Calculated properties

Q: What does r2SCAN+rVV10 give for BaScBi in I4/mmm?
A: The shortest Sc–Bi distance is 3.16 Å and the shortest Ba–Bi distance is 3.55 Å.